[r²SCAN] tetragonal Mg3In12Sn (P4/mmm): electrons per atom (filled shells, In 5s) = 1.3, band centre from the Fermi level (filled shells, In 5s) = -4.82 eV, electrons per atom (filled shells, In 5p) = 2.0, band centre from the Fermi level (filled shells, In 5p) = -3.51 eV, electrons per atom (filled shells, Sn 5s) = 1.6, band centre from the Fermi level (filled shells, Sn 5s) = -6.37 eV
[r²SCAN] cubic Cs3Cd4F12 (Im-3m): electrons per atom (filled shells, Cs 5p) = 6.0, band centre from the Fermi level (filled shells, Cs 5p) = -4.61 eV, electrons per atom (filled shells, Cd 4d) = 9.9, band centre from the Fermi level (filled shells, Cd 4d) = -5.31 eV, electrons per atom (filled shells, F 2p) = 5.8, band centre from the Fermi level (filled shells, F 2p) = -1.60 eV
[r²SCAN] monoclinic Y2AuSn (P2_1/m): electrons per atom (filled shells, Y 4d) = 2.0, band centre from the Fermi level (filled shells, Y 4d) = -2.26 eV, electrons per atom (filled shells, Au 5d) = 9.5, band centre from the Fermi level (filled shells, Au 5d) = -5.18 eV, electrons per atom (filled shells, Sn 5s) = 1.4, band centre from the Fermi level (filled shells, Sn 5s) = -7.63 eV
[r²SCAN+rVV10] monoclinic CaAuScTe3 (P2_1/m): electrons per atom (filled shells, Au 5d) = 9.8, band centre from the valence band top (filled shells, Au 5d) = -4.67 eV, electrons per atom (filled shells, Sc 3d) = 1.7, band centre from the valence band top (filled shells, Sc 3d) = -2.73 eV, electrons per atom (filled shells, Te 5s) = 1.8, band centre from the valence band top (filled shells, Te 5s) = -11.51 eV
[r²SCAN+rVV10] rhombohedral K4Np3S8 (R-3m): electrons per atom (filled shells, K 3p) = 6.0, band centre from the valence band top (filled shells, K 3p) = -13.24 eV, electrons per atom (filled shells, Np 6d) = 2.2, electrons per atom (filled shells, Np 5f) = 3.9, band centre from the valence band top (filled shells, Np 5f) = -0.69 eV, electrons per atom (filled shells, S 3p) = 4.7
[r²SCAN] cubic Nb6SnBi (Pm-3): electrons per atom (filled shells, Nb 4d) = 4.3, band centre from the Fermi level (filled shells, Nb 4d) = -1.69 eV, electrons per atom (filled shells, Sn 5s) = 1.2, band centre from the Fermi level (filled shells, Sn 5s) = -8.26 eV, electrons per atom (filled shells, Sn 5p) = 2.8, band centre from the Fermi level (filled shells, Sn 5p) = -3.05 eV
[r²SCAN+U] monoclinic Rb2NaMnO4 (P2_1/m): electrons per atom (filled shells, Rb 4p) = 6.0, band centre from the valence band top (filled shells, Rb 4p) = -10.31 eV, electrons per atom (filled shells, Mn 3d) = 4.8, band centre from the valence band top (filled shells, Mn 3d) = -4.28 eV, electrons per atom (filled shells, O 2p) = 5.0, band centre from the valence band top (filled shells, O 2p) = -2.76 eV
[r²SCAN+U] monoclinic KFeP2O7 (P2_1/c): electrons per atom (filled shells, K 3p) = 6.0, band centre from the valence band top (filled shells, K 3p) = -11.09 eV, electrons per atom (filled shells, Fe 3d) = 5.6, band centre from the valence band top (filled shells, Fe 3d) = -5.72 eV, electrons per atom (filled shells, P 3p) = 1.1, band centre from the valence band top (filled shells, P 3p) = -5.24 eV
[r²SCAN] Sc2Pd3Si2 (Pbam): electrons per atom (filled shells, Sc 3d) = 1.8, band centre from the Fermi level (filled shells, Sc 3d) = -2.25 eV, electrons per atom (filled shells, Pd 4d) = 9.2, band centre from the Fermi level (filled shells, Pd 4d) = -3.91 eV, electrons per atom (filled shells, Si 3p) = 3.1, band centre from the Fermi level (filled shells, Si 3p) = -3.67 eV
[r²SCAN+rVV10] AgIn4SnSe8 (R3m): electrons per atom (filled shells, Ag 4d) = 9.8, band centre from the Fermi level (filled shells, Ag 4d) = -4.22 eV, electrons per atom (filled shells, In 5s) = 1.0, band centre from the Fermi level (filled shells, In 5s) = -6.86 eV, electrons per atom (filled shells, In 5p) = 1.6, electrons per atom (filled shells, Sn 5s) = 1.5
[r²SCAN] LaCuIn (P-62m): electrons per atom (filled shells, La 5d) = 2.3, band centre from the Fermi level (filled shells, La 5d) = -2.06 eV, electrons per atom (filled shells, La 4f) = 0.2, band centre from the Fermi level (filled shells, La 4f) = -1.45 eV, electrons per atom (filled shells, Cu 3d) = 9.7, band centre from the Fermi level (filled shells, Cu 3d) = -3.23 eV
[r²SCAN+U] LaMoO4 (C2/c): electrons per atom (filled shells, La 5d) = 1.1, band centre from the valence band top (filled shells, La 5d) = -4.46 eV, electrons per atom (filled shells, La 4f) = 0.2, band centre from the valence band top (filled shells, La 4f) = -3.45 eV, electrons per atom (filled shells, Mo 4d) = 3.5, band centre from the valence band top (filled shells, Mo 4d) = -4.93 eV
[r²SCAN+U] rhombohedral Sr2Fe3Sb(PO4)6 (R3): electrons per atom (filled shells, Fe 3d) = 5.6, band centre from the valence band top (filled shells, Fe 3d) = -5.71 eV, electrons per atom (filled shells, Sb 5s) = 0.7, band centre from the valence band top (filled shells, Sb 5s) = -10.29 eV, electrons per atom (filled shells, Sb 5p) = 1.1, band centre from the valence band top (filled shells, Sb 5p) = -7.11 eV
[r²SCAN] Ir2ZnIn4 (R-3m): electrons per atom (filled shells, In 5p) = 1.9, band centre from the Fermi level (filled shells, In 5p) = -3.54 eV
[r²SCAN] monoclinic Pt2As (C2/m): electrons per atom (filled shells, Pt 5d) = 8.8, band centre from the Fermi level (filled shells, Pt 5d) = -3.40 eV, electrons per atom (filled shells, As 4s) = 1.7, band centre from the Fermi level (filled shells, As 4s) = -11.75 eV, electrons per atom (filled shells, As 4p) = 3.3, band centre from the Fermi level (filled shells, As 4p) = -4.84 eV
[r²SCAN+rVV10] monoclinic CH4LaNaO7P2 (P2_1/c): electrons per atom (filled shells, C 2p) = 3.6, band centre from the valence band top (filled shells, C 2p) = -3.91 eV, electrons per atom (filled shells, P 3p) = 1.2, band centre from the valence band top (filled shells, P 3p) = -4.61 eV, electrons per atom (filled shells, O 2p) = 5.0, band centre from the valence band top (filled shells, O 2p) = -2.47 eV
[r²SCAN] MgZn2TeO6 (C2/c): electrons per atom (filled shells, Zn 3d) = 9.9, band centre from the valence band top (filled shells, Zn 3d) = -4.00 eV, electrons per atom (filled shells, Te 5s) = 0.7, band centre from the valence band top (filled shells, Te 5s) = -9.49 eV, electrons per atom (filled shells, Te 5p) = 1.2, band centre from the valence band top (filled shells, Te 5p) = -5.37 eV
[r²SCAN] Ba3Au4Zn7 (C2/m): electrons per atom (filled shells, Ba 5p) = 6.0, band centre from the Fermi level (filled shells, Ba 5p) = -13.74 eV, electrons per atom (filled shells, Au 5d) = 9.8, band centre from the Fermi level (filled shells, Au 5d) = -4.73 eV, electrons per atom (filled shells, Zn 3d) = 10, band centre from the Fermi level (filled shells, Zn 3d) = -7.46 eV
[r²SCAN] hexagonal V4SnGeN2 (P-6m2): electrons per atom (filled shells, Ge 4s) = 1.5, band centre from the Fermi level (filled shells, Ge 4s) = -9.04 eV, electrons per atom (filled shells, Ge 4p) = 2.9, band centre from the Fermi level (filled shells, Ge 4p) = -3.59 eV, electrons per atom (filled shells, N 2p) = 4.2, band centre from the Fermi level (filled shells, N 2p) = -6.10 eV
[r²SCAN] monoclinic ScCu3Ge2 (C2/m): electrons per atom (filled shells, Sc 3d) = 2.0, band centre from the Fermi level (filled shells, Sc 3d) = -2.38 eV, electrons per atom (filled shells, Cu 3d) = 9.7, band centre from the Fermi level (filled shells, Cu 3d) = -3.51 eV, electrons per atom (filled shells, Ge 4s) = 1.5, band centre from the Fermi level (filled shells, Ge 4s) = -9.26 eV
[r²SCAN] tetragonal CePt2Sn2 (P4/nmm): electrons per atom (filled shells, Ce 5d) = 2.0, band centre from the Fermi level (filled shells, Ce 5d) = -2.43 eV, electrons per atom (filled shells, Ce 4f) = 1.2, band centre from the Fermi level (filled shells, Ce 4f) = -0.54 eV, electrons per atom (filled shells, Pt 5d) = 9.1, band centre from the Fermi level (filled shells, Pt 5d) = -3.58 eV
[r²SCAN+rVV10] rhombohedral BaSrNiGe (R3m): electrons per atom (filled shells, Ba 5p) = 6.0, band centre from the Fermi level (filled shells, Ba 5p) = -14.02 eV, electrons per atom (filled shells, Ni 3d) = 9.0, band centre from the Fermi level (filled shells, Ni 3d) = -1.56 eV, electrons per atom (filled shells, Ge 4s) = 1.7, band centre from the Fermi level (filled shells, Ge 4s) = -8.37 eV
[r²SCAN+U] Ti6CCl12 (P1): electrons per atom (filled shells, Ti 3d) = 2.6, band centre from the valence band top (filled shells, Ti 3d) = -2.44 eV, electrons per atom (filled shells, C 2p) = 3.5, band centre from the valence band top (filled shells, C 2p) = -3.10 eV, electrons per atom (filled shells, Cl 3p) = 5.4, band centre from the valence band top (filled shells, Cl 3p) = -4.11 eV
[r²SCAN+U] triclinic Ag3Mn(PO4)2 (P-1): electrons per atom (filled shells, Ag 4d) = 9.9, band centre from the valence band top (filled shells, Ag 4d) = -2.22 eV, electrons per atom (filled shells, Mn 3d) = 4.9, band centre from the valence band top (filled shells, Mn 3d) = -3.97 eV, electrons per atom (filled shells, P 3p) = 1.1, band centre from the valence band top (filled shells, P 3p) = -6.20 eV